First-principles data

We ran DFT (r2SCAN) on Na2AgAl4Si2 [I4/mmm] and found that its net spin moment is 0.00 μ_B/atom. We ran DFT (r2SCAN) on BeCu2Se4Si [I-4] and found that its blueshift of the highest-frequency Raman-active mode under 1% linear compression is 23.4 cm^-1. When ruthenium arsenide (RuAs) [P6_3/mmc] is calculated with DFT (r2SCAN), the net spin moment is 0.00 μ_B/atom. We ran DFT (r2SCAN) on Al4Ga4OsRu3 [C2] and found that its net spin moment is 0.00 μ_B/atom. We ran DFT (r2SCAN) on AgBiO2 [P2_1/m] and found that its ρ_calc is 8.09 g cm⁻³, its energy above the convex hull of competing phases is 13 meV atom⁻¹ and its cohesive energy of the solid is 3.56 eV per atom. When BeLiN [P6_3/mmc] is calculated with HSE06+D3, the formation energy is -1.00 eV per atom. When F6MgMn2 [R3] is calculated with r2SCAN+U, the net spin moment is 0.00 μ_B/atom. When Ni3CoO4 [Pm-3m] is calculated with r2SCAN+U, the mean atomic volume is 9.3 A^3/atom.